Calculated properties

Formula & Symmetry & Case & Theory & Result \\
\hline
ScTiCu4GaAl & P4/mmm, No. 123 & Ge_Al, 1 out of 4 & GAM & near-Fermi-level density of states (DOS, window half-width ≈ 0.4 eV) 0.339 states/eV per atom \\
Sr2Ni3Pd3Sn & P1, No. 1 & - & r²SCAN & calculated density 7.865 g/cm3; nearest-neighbor distance averaged over all atoms 2.623 angstrom; a 5.685 angstrom; cell parameter along the b axis 5.723 angstrom; c lattice constant 6.098 angstrom; mean nearest-neighbour (NN) distance of palladium for a coordination number of 9 2.807 angstrom \\